Calculated properties

## PdNi5(11-20) slab (P-6m2), 5.1 Å thick film
HISS results
mean density of states in a window of roughly ±0.2 eV centred on E_F: 0.217 states/eV per atom
spin polarization around the Fermi energy: 18.71 %
maximum spin magnetic moment on a single atom: 1.025 Bohr magnetons

## Y3Sc2InN6 (P2/m), C substituting for N (C_{N}) (next to 2 Sc and 4 Y), 1 in every 12 substituted
r²SCAN results
remark: doubtful: the k-mesh, or the interpolation on it, may be too coarse
average distance from the dopant site to its 6 nearest neighbors: 2.399 Å

## rubidium tetracyanoborate (I4_1/a), neutral Rb vacancy (V_{Rb}), calculated in a cell of 40 atoms
r²SCAN results
average outward movement of the atoms coordinating the defect site: 0.176 Å
greatest distance moved by any host atom: 0.243 Å

## Au12In3Sb (Fmm2)
HSE06 results
remark: doubtful: it includes the strain energy of another functional's geometry
E_f: -0.10 eV/atom

## Sc4GaN5 (I4/mmm), In substituting for Sc (In_{Sc}) (site 2 of 2), 1 in every 20 substituted
r2SCAN+rVV10 results
remark: doubtful: it includes the strain energy of another functional's geometry
energy of substitution: 4.78 eV

## IrCo(10-10) slab (P-3m1), 9.2 Å thick film
PBEsol+DMFT results
computed energy band gap: 0.00 eV

## titanium disilicide (P3_212)
vdW-DF results
mean density of states in a window of roughly ±0.4 eV centred on E_F: 0.424 states/eV per atom

## Pd5CuSe8 (I-4m2), neutral Cu on the Pd site (Cu_{Pd}) (6-fold site), calculated in a cell of 28 atoms
GGA-PBEsol results
mean density of states in a window of roughly ±0.4 eV centred on E_F: 0.525 states/eV per atom

## BiSb3Se4Te2, As substituting for Te (As_{Te}) (next to 1 Bi and 5 Sb) in a sheet, 1 in every 4 substituted
HSE06 results
remark: doubtful
work function φ: 5.90 eV

## NaYTl2Cl6(11-20) slab (R-3), 15.0 Å thick film
HISS results
conduction band minimum below the vacuum level: 2.86 eV

## CdBiS2Cl(010) slab (C2/m), 7.9 Å thick film
r2SCAN+D3(BJ) results
conduction band minimum below the vacuum level: 4.01 eV

## SrMg2O3(010) slab (Immm), 4.1 Å thick film
HISS+SOC results
conduction band minimum below the vacuum level: 1.32 eV

## Sr2Pd3P3 (Immm)
GGA-PBEsol results
mean density of states in a window of roughly ±0.4 eV centred on E_F: 0.373 states/eV per atom
G_VRH: 50.54 GPa
VRH Young's modulus: 130.6 GPa
Poisson's ratio from the Hill-averaged bulk and shear moduli: 0.292

## Co5Cu3Al2 (Pm)
vdW-DF results
net magnetic moment μ: 0.63 μ_B/atom

## Mg3ZnV2O8 (R-3m)
HSE06 results
maximum spin magnetic moment on a single atom: 1.096 Bohr magnetons

## Nb5Pd4Au (P4/mmm)
HSE06 results
computed energy band gap: 0.00 eV

## Pt4AgCu5(101) slab (P4/mmm), 8.1 Å thick film
HISS results
work function φ: 4.75 eV

## Ti4As3 (I-43d), neutral Ti on the As site (Ti_{As}), supercell of 28 atoms, under arsenic-rich conditions
LDA results
remark: doubtful: it includes the strain energy of another functional's geometry
E_form: 5.10 eV

## CuCd6InO8 (P-42m), neutral O vacancy (V_{O}) (next to 3 Cd and 1 Cu), calculated in a cell of 32 atoms
PBEsol+DMFT results
largest long-lived d-shell local moment in the paramagnetic state: 0.000 Bohr magnetons
largest equal-time local magnetic moment of any d shell: 0.138 Bohr magnetons

## PbSiGe3O9 (P-6c2)
r²SCAN results
conduction-band effective mass: 0.80 m_e

## Ga4NAs2Sb (I-4)
HSE06 results
computed maximum bandgap in the neighbourhood of the Fermi energy: 0.407 eV
computed energy gap between occupied and unoccupied states: 0.407 eV

## AlB2-type manganese diboride, In substituting for Mn (In_{Mn}), 1 in every 8 substituted
GGA-PBEsol results
mean density of states in a window of roughly ±0.4 eV centred on E_F: 0.341 states/eV per atom
spin polarization around the Fermi energy: 10.91 %
M_tot per cell: 3.829 Bohr magnetons
maximum spin magnetic moment on a single atom: 2.423 Bohr magnetons

## RuB (P63/mmc), (10-10) surface, 12.3 Å film
HSE06 results
work function φ: 5.13 eV

## CoNi6Sb (P4/mmm)
PBEsol+DMFT results
largest long-lived d-shell local moment in the paramagnetic state: 1.529 Bohr magnetons
largest equal-time local magnetic moment of any d shell: 1.842 Bohr magnetons